First-principles data

- monoclinic Mg3Nb4O12F2 (100) surface [C2/c, no. 15]: r²SCAN E_surf 1.00 J m⁻²
- tetragonal KCuSe2 (111) surface [P4/mbm, no. 127]: r²SCAN E_surf 0.34 J m⁻²
- orthorhombic MnCoGe (201) surface: r²SCAN vacuum work function 4.42 eV
- orthorhombic MgCuAl2GeAs3S2 [C222, no. 21]: r²SCAN net spin moment 0.00 μB/atom
- MgZnTe2 [I-42d], (110) surface: r²SCAN ionization potential (IP) 5.77 eV
- Y3ReO7 [C2221]: r²SCAN V/N 13.2 Å³/atom
- KSrRh3PtBi4 [P-1], (100) surface: r2SCAN+rVV10 vacuum work function 3.79 eV
- Pb2TiO4 [P42/mbc], (110) surface, against: water: band alignment in G0W0 (on r2SCAN's bands) (remark: the crystal distorts in a learned potential) ionization energy (G0W0) 5.32 eV, electron affinity from one-shot GW 2.38 eV, height of the G0W0 conduction band minimum above the proton reduction level at pH 7 1.64 eV, G0W0 driving force for oxygen evolution at pH 7 0.07 eV, limiting overpotential available for splitting neutral water at the most stable facet from one-shot GW 0.07 eV
- tetragonal Ta4Mo2Ni16Ge7 (100) surface [I4/mmm, no. 139], NM calculation: r²SCAN E_surf 2.13 J m⁻²
- LiAlAs [P-3m1]: DD-r2SCANH with spin-orbit coupling calculated energy gap 0.87 eV
- monoclinic SrYMgTaO6 [P21, no. 4]: r²SCAN maximum IR mode intensity 844 km/mol per formula unit, volume-normalised total infrared band strength 73.51 km/mol per Å³, strength of the most intense infrared absorption line normalised to the summed strength of all lines 9 %, highest Γ-point phonon frequency without LO–TO splitting 784 cm^-1
- triclinic GdBiV6O18 [P1, no. 1]: r²SCAN B0 37 GPa
- Ag15MgCd8AlGe7Se32 [P1]: HSEsol net spin moment 0.00 μB/atom
- Na3Cd2SbO6 [Fddd]: r²SCAN V/N 12.5 Å³/atom
- Ti6PdAu [Pm-3]: GGA-PBEsol mean formation energy of a set of vacancies 2.54 eV
- monoclinic KNaBaO2 [P21/m, no. 11]: r2SCAN+rVV10 B0 49 GPa
- D022 TaPd3: r²SCAN shear elastic modulus 92 GPa, E 245 GPa
- trigonal SrPa2O6 [P-31m, no. 162]: HSE calculated energy gap 5.11 eV
- Bi2MgCdZnI12 [P312]: r²SCAN B0 10 GPa
- hexagonal Ba3Ca4H12BrCl [P-6, no. 174], Na-for-Ca substitution: the study of a defect (r2SCAN, against HSE06's band edges) dopant formation energy at mid-gap 0.67 eV
- orthorhombic Al4O3 [Pmc21, no. 26]: r2SCAN+rVV10 V/N 11.8 Å³/atom
- monoclinic ordered Hf1.5Zr0.5N [C2/m, no. 12]: r²SCAN B0 179 GPa
- orthorhombic MgInSbTe [I212121, no. 24], neutral Te vacancy: r2SCAN+rVV10 change in total cell magnetization due to one vacancy 0.00 μB
- hexagonal Cs6KCaV2SbO8 [P63/mmc, no. 194]: r²SCAN ρ 3.67 g cm⁻³, crystal binding energy relative to isolated atoms 4.36 eV/atom
- trigonal NaSnP [P-3m1, no. 164]: HSE calculated direct band gap 1.82 eV
- monoclinic YCu16Zn7AlSi7Te32 [Cm, no. 8]: HSEsol calculated energy gap 0.98 eV
- monoclinic RbSc4S6 [P21/m, no. 11]: r²SCAN ΔEf -2.13 eV/atom
- trigonal LaCu2AlS4 [P3121, no. 152]: r2SCAN+rVV10 ΔEf -1.31 eV/atom
- triclinic Rb2TeBrClF4 [P-1, no. 2]: HSE calculated direct band gap 4.79 eV, bandgap calculated with spin–orbit coupling (SOC) 4.64 eV
- monoclinic Y7Cu16TcO32 [C2, no. 5]: r2SCAN+U B0 179 GPa
- Ti3O4 [I4/mmm]: r²SCAN B0 233 GPa
- tetragonal Ta2W17Ir [P4/nmm, no. 129]: r²SCAN ρ 19.03 g cm⁻³, crystal binding energy relative to isolated atoms 7.98 eV/atom, density of states at the Fermi level 0.368 per eV per atom